DFT results

| crystal | space group | theory | result |
|---|---|---|---|
| PtNb2Zr3 | Cmmm, No. 65 | r²SCAN | average volume per atom 19.5 Å³/atom |
| Sn4VTe10 | P-3m1, No. 164 | HSE06+D3(BJ) | magnetic moment 0.12 Bohr magnetons per atom |